formula; case; method; shortest adsorbate–surface P–Cu distance [Å]
PH3 adsorbed on bare Cu(110); coverage 0.93 per nm², intact; rev-vdW-DF2; 2.23